First-principles data

Pb2Zn2SSe3 in Pm
functional: DFT-PBEsol
density: 7.300 g/cm³
mean distance to the nearest neighbour: 2.606 Å
lattice constant a: 7.085 Å
lattice constant b: 3.833 Å
lattice constant c: 7.381 Å
β of the conventional cell: 112.5 °

MgNbNi2 in P4/mmm
functional: DFT (r2SCAN)
density: 7.024 g/cm³
mean distance to the nearest neighbour: 2.645 Å
lattice constant a: 2.814 Å
lattice constant c: 7.004 Å
mean distance from the Ni site to its 12 nearest neighbours: 2.705 Å

In₃BP₄ in P4̄m2
functional: DFT (r2SCAN)
density: 4.577 g/cm³
mean distance to the nearest neighbour: 2.383 Å
lattice constant a: 3.871 Å
lattice constant c: 11.60 Å
mean distance from the In site to its 4 nearest neighbours: 2.507 Å

NiMn in R-3m
functional: DFT (r2SCAN)
density: 7.716 g/cm³
mean distance to the nearest neighbour: 2.509 Å
lattice constant a: 2.617 Å
lattice constant c: 24.73 Å
mean distance from the Mn site to its 12 nearest neighbours: 2.610 Å